carbon at the Σ11 (113)[1-10] symmetric tilt boundary of body-centered cubic Mo (one segregated atom for every 0.99 nm² of boundary) was studied in DFT-PBEsol (remark: the same calculation in r2SCAN missed its lab check), where its E_seg at the most stable segregation site, relative to an interstitial site in bulk Mo (negative if bound) equals -3.05 eV.